First-principles data

2×1-reconstructed Ge(001), otherwise Cl-terminated, reaction Si3H8(g) → Si2H5* + SiH3* (dissociative adsorption) at the two atoms of one dimer (bare Ge and bare Ge), cell cross-section 2.56 nm² parallel to the surface
functional: RPBE//r²SCAN+rVV10
remark: r2SCAN+rVV10 missed its lab check on barriers; one fragment hasn't reached its own site
activation barrier relative to the adsorbed state: 0.65 eV
TS energy vs. separated reactants: 0.90 eV
energetic span of the reaction path (largest rise from any state to a later one): 0.90 eV